First-principles data

(2×2)-O_fcc/Ir(111) at θ_O = 0.25, F atom (bonded to C; one of 6 alike) of intact adsorbed hexafluoroacetylacetone (enol), surface concentration Γ = 0.98 nm⁻² / PBEsol ΔSCF on r²SCAN+rVV10 geometries (remark: not checked against measurements; a bond of the surface opens) / core-level F 1s binding-energy shift (relative to F bonded to C in gaseous Hhfac, a mean over 6 such atoms, after adding the adsorbate-free surface's work function): -1.91 eV
bare Cu2O(111), Cl atom (in Cl3Si; bonded to Si; one of 2 alike) of reacted SiCl4 (split into Cl3Si (on Cu and O) and Cl (on Cu)), coverage 0.81 per nm² / r²SCAN ΔSCF on r²SCAN+rVV10 geometries (remark: its lab check passed, but had no case like this; another termination may be more stable; the surface is metastable, as it has a lower form; includes a rearrangement of the slab; other products may be lower; less sure, as electrons probably drifted into a level that the hole pulls down) / E<sub>B</sub>(Cl 2p3/2) (adsorbate-free surface E<sub>vac</sub> = 0, calibrated to one experimental line): 205.55 eV